DFT results

GaNiTi$_4$N$_2$ (#187); BEEF-vdW; average volume per atom 12.6 A^3/atom
IrPrSi (#129); PET-OMat-S (machine-learned potential) (remark: without LO-TO splitting); maximum zone-center phonon frequency (no LO-TO splitting) 345 cm^-1